Simulation summary

Calculations on HfRuPtSi2 in I-4m2 with DFT-PBE yield a mean density of states in a window of roughly ±0.2 eV centred on E_F of 0.360 states/eV per atom.

With DFT-PBEsol, we obtain for B2NP in No. 156 (+2.4% uniaxial deformation along [1-100], cell otherwise fixed) a strain energy per atom of 6.635 meV per atom and a uniaxial stress σ (positive in tension) of 9.811 GPa.

Calculations on YRh2Ge2 in I4/mmm with DFT-PBE yield a mean density of states in a window of roughly ±0.2 eV centred on E_F of 0.513 states/eV per atom.

Calculations on thallium bismuth selenide in No. 166 with DFT (LDA) yield a cell volume per atom of 27.6 Å3/atom.

Calculations on AlHf2 in No. 140 with DFT-r2SCAN yield a calculated VBM–CBM gap of 0.00 eV.

With PET-OMat-S (machine-learned potential), we obtain for Ir2PtRh in No. 123 a cell volume per atom of 15.0 Å3/atom.

Calculations on ditantalum silicide in No. 140 (biaxially strained by +3% in the (110) plane) with DFT-PBEsol yield a total EPC strength λ of 0.452 and a conduction-electron mean free path at 300 K of 4.143 nm.

Calculations on MoWSi in No. 160 with DFT-PBEsol yield a crystallographic density D_x of 11.53 g/cm^3, a mean NN distance of 2.656 Å, a lattice constant a of 2.813 Å, a lattice parameter c of 19.40 Å and a mean bond length between the Si site and its 6 nearest neighbours of 2.660 Å.